formula, system, method, mean bond length from V to the ligand's phosphoryl O [Å], mean bond length from V to oxo [Å], mean bond length from V to water [Å], number of hydrogen bonds donated to the outer waters, number of hydrogen bonds accepted from the outer waters
[VO(HPO₄)(H₂O)₄](aq), "octahedral, doublet, ligand bound by 1 phosphoryl O, protonated at phosphoryl O; ligand, in any protonation state: phosphate", B3LYP-D4/C-PCM with 12 explicit outer waters, 1.944, 1.595, 2.133, 7, 6